H-containing amorphous SiOCN (11 at.% H, simulated as Si40O40N18C10H14), one CH4 molecule by transition-state theory on r2SCAN on r2SCAN+rVV10 geometries (remark: not checked against measurements; the glass is a bond-switching model; may hold only below about 10^5 Pa; uncertain by an order of magnitude or more; a real film may be far more permeable) => log10 of the permeability in mol/(m s Pa) (dilute gas, 25 °C, median over 5 cells) -42.8
wurtzite AlN, Co(Al) defect, neutral defect with 4 unpaired electrons, concentration 1 × 10²⁰ cm⁻³, directionally averaged by HSE06 (partly with r2SCAN force constants) + T-matrix and Boltzmann transport (remark: the same calculation in r2SCAN missed its lab check; leaves out scattering by the defect's spin or reorientation) => reduction of the lattice thermal conductivity at 300 K 49 %, added thermal resistivity at 300 K 2.8 m K/kW